Task: estimate the r2SCAN result for MgCdPb₂O₄ in No. 99 (remark: doubtful).
Answer: hole mass (harmonic mean over directions) 0.961 m_e

Task: estimate the PBEsol result for VC in No. 187.
Answer: lattice constant a 2.806 Å, lattice constant c 2.654 Å, density 5.778 g/cm³, mean distance to the nearest neighbour 2.094 Å, shortest distance from C to its first shell of neighbours 2.094 Å and longest distance from C to its first shell of neighbours 2.094 Å
In experiments on VC (face-centred cubic, Fm-3m), the density is 5.77 g/cm³.

Task: estimate the PBE0 result for HfTiO₄ in No. 12.
Answer: calculated band gap 5.59 eV
In the lab, HfTiO4 (orthorhombic, Pbcn) shows an optical gap of 3.42 eV (film, annealed, indirect allowed transition, XPS Hf:Ti 0.38:0.62, optical absorption).

Q: What does PBE give for MoRu₂Al in No. 225?
A: The density is 9.445 g/cm³, the mean distance to the nearest neighbour is 2.648 Å, the lattice constant a is 6.114 Å and the mean distance from the Mo site to its 8 nearest neighbours is 2.648 Å.